At the a mean-field microkinetic model on RPBE//rev-vdW-DF2 (worse than guessing on published processes) level, thermal ALD of Rh on Rh(211) from Rh(C2H4)2Cp, then HCOOH (doses: 10 Pa for 2 s then 100 Pa for 10 s, with 5 s purges) (remark: this model missed its lab check; every site acts as a step edge in the model; the precursor already loosens a ligand as it lands; the model has no sink for the precursor's carbon, so any that stays limits growth; no sign that the precursor is stable) shows an atomic layer deposition window, upper temperature (scanned 50–400 °C) of 400 °C.
According to a mean-field microkinetic model on optB88-vdW//rev-vdW-DF2 (worse than guessing on published processes), thermal ALD of Ru on Ru(0001) using Ru(dmbd)(CO)₃ and N₂O (doses: 10 Pa for 2 s then 100 Pa for 10 s, with 5 s purges, dmbd: 2,3-dimethylbutadiene) (remark: this model missed its lab check; the model has no sink for the precursor's carbon, so any that stays limits growth; no sign that the precursor is stable) has an atomic layer deposition window, upper temperature (scanned 50–400 °C) of 400 °C.